Calculated properties

Q: What does r²SCAN give for Mo on Nb's site in NbB2 (space group P6/mmm)?
A: The Mo Bader charge is 0.96 e, the Mo site moment, m(Mo) is 0 μB, the trace of the relaxation volume tensor is -1.5 Å3, the d_min(Mo-B) is 2.42 Å and the d_min(Mo-Nb) is 3.10 Å.

Task: estimate the r²SCAN result for a nearest-neighbor Re_Mo–Se_S pair in molybdenite (molybdenum disulphide) (space group P6₃/mmc) (2H polytype, at the measured lattice, charge +1, atom: Mo with 5 S at 2.40 Å and 1 Se at 2.52 Å, 2.5 Å from the defect).
Answer: Mo Bader charge q (ground state) 1.22 e and shift in the QTAIM atomic charge of Mo from its value in the defect-free crystal -0.02 e

Task: estimate the r²SCAN result for molybdenum interstitial in amorphous Y₂O₃ (charge 0, mean over cells) (remark: a learned potential made the glass; a saddle is unconfirmed).
Answer: Bader charge of molybdenum (Mo) at the saddle point of the diffusion hop 0.51 e, N↑ − N↓ at the saddle point of migration 2 μB, d_min(Mo–X), X = any atom, migration saddle point 2.12 Å and glass strain energy at the top of the migration barrier 1.04 eV

Q: What does r2SCAN on r2SCAN+rVV10 geometries give for a surface Mo atom (bonded to H and 10 Mo; level with the adsorbate-free surface's top heavy atom; one of 4 alike) beside reacted SiH3(NEt2) (split into C4H11NSi (on Mo) and 2 × H (on Mo)) on pristine molybdenum (110) substrate (coverage 0.89 per nm²) (remark: other products may be lower)?
A: The ground-state QTAIM charge of Mo is 0.08 e, the net Bader charge of the core-ionized molybdenum atom, core-hole charge included is -0.36 e and the max–min spread in initial-state Mo 3d5/2 chemical shifts among like atoms is 0.09 eV.

Q: What does r²SCAN give for molybdenum interstitial in amorphous SrTiO₃ (charge +4, mean over cells) (remark: a learned potential made the glass; a saddle is unconfirmed)?
A: The Bader charge of molybdenum (Mo) at the saddle point of the diffusion hop is 2.17 e, the N↑ − N↓ at the saddle point of migration is 2 μB, the d_min(Mo–X), X = any atom, migration saddle point is 1.85 Å and the glass strain energy at the top of the migration barrier is 13.16 eV.

Q: What does r²SCAN give for a Mo_Si center in cubic NiSi₂ (nickel disilicide) (space group Fm3̄m)?
A: The Mo Bader charge is 0.55 e, the Mo site moment, m(Mo) is 0.65 μB, the trace of the relaxation volume tensor is 3.0 Å3, the d_min(Mo-Ni) is 2.50 Å and the d_min(Mo-Si) is 2.63 Å.

Q: What does r2SCAN on r2SCAN+rVV10 geometries give for a Mo atom (in Cl4Mo; bonded to 4 Cl, and to 2 Ag of the surface) of the adsorbed product of the step MoCl5 → MoCl4* + Cl* on pristine silver (111) substrate (coverage 0.87 per nm²) (remark: may be in another magnetic state; the product may have lower forms)?
A: The ground-state QTAIM charge of Mo is 1.33 e, the net Bader charge of the core-ionized molybdenum atom, core-hole charge included is 1.15 e, the spin magnetic moment localised on the molybdenum site in the ground state (GS) is -0.04 μB, the Mo local spin moment in the core-ionized state is 2.65 μB and the gain in QTAIM electron population of the adsorbate due to the core hole (exaggerates the charge transfer) is 1.05.

Task: estimate the r2SCAN on r2SCAN+rVV10 geometries result for a Mo atom (bonded to 6 F, and to O of the surface) of intact adsorbed MoF6 on hydroxylated anatase TiO2(001), with 4.7 terminal OH per nm² (coverage 0.78 per nm²) (remark: the real surface's full reconstruction is left out; at best metastable, as a reacted form is lower; less sure, as electrons probably drifted into a level that the hole pulls down).
Answer: net Bader charge of the core-ionized molybdenum atom, core-hole charge included 2.76 e and gain in QTAIM electron population of the adsorbate due to the core hole (exaggerates the charge transfer) 0.69

Task: estimate the r2SCAN on r2SCAN+rVV10 geometries result for a Mo atom (bonded to 6 F, and to O of the surface) of intact adsorbed MoF6 on bare (010) β-Ga₂O₃ (coverage 0.73 per nm²) (remark: the surface is metastable, as it has a lower form; partly dissociated, with a bond stretched by over 18%; at best metastable, as a reacted form is lower; a bond of the surface opens; less sure, as electrons probably drifted into a level that the hole pulls down).
Answer: net Bader charge of the core-ionized molybdenum atom, core-hole charge included 2.72 e and gain in QTAIM electron population of the adsorbate due to the core hole (exaggerates the charge transfer) 0.75